Task: estimate the r2SCAN+rVV10 result for the NbS2/ML BiOCl contact.
Answer: unrelaxed work of separation 0.231 J/m², spacing 3.218 Å, work function of the contact 6.280 eV and change of vacuum level on adding the sheet -0.071 eV

Q: What does r2SCAN+rVV10 give for trigonal Mg(OH)2(0001) on a cubic FeCo(110) substrate (remark: this method missed its lab check)?
A: The electronic permittivity of the film along the normal is 2.56.

Q: What does r2SCAN+rVV10 give for the Nb(110)/CdF2(111) (fluorite type) interface (remark: this method failed its lab check)?
A: The work of separation is 2.14 J/m², the work of adhesion (at most twice the metal's surface energy) is 2.14 J/m² and the contact angle is 98 degrees.

Q: What does r2SCAN+rVV10 give for cubic AuZn(110) on a tetragonal AgInSe2(101) substrate (remark: this method failed a lab check: work of separation)?
A: The work of separation is 0.97 J/m².

Task: estimate the r2SCAN+rVV10 with HSE06 band edges result for a cubic AlSb(100)/tetragonal AlInAs2(100) [zincblende (110)] stack.
Answer: valence offset (film less substrate) 0.60 eV and conduction offset (film less substrate) 0.75 eV

Q: What does r2SCAN+rVV10 with HSE06 band edges give for the cubic Fe(110)/orthorhombic ScAlN2(110) [wurtzite (10-10)] interface (remark: this method failed a lab check: a barrier's change between two metals on one substrate)?
A: The electron barrier is 1.81 eV and the hole barrier is 2.40 eV.

Q: What does r2SCAN+rVV10 give for cubic InP(110) on a trigonal CaCd2Sb2(0001) substrate?
A: The work of separation is 0.72 J/m², the shortest distance across is 2.54 Å and the interface dipole is 0.58 eV.

Task: estimate the r2SCAN meta-GGA result for Sn in place of Ga or In at the interface of In0.25Ga0.75N on GaN(0001) (2.85×10¹⁴ per cm²).
Answer: energy relative to the main interface site (in place of Ga, in the interior of In0.25Ga0.75N) 0.07 eV and energy relative to the main interface site (in place of In, in the interior of In0.25Ga0.75N) 0.02 eV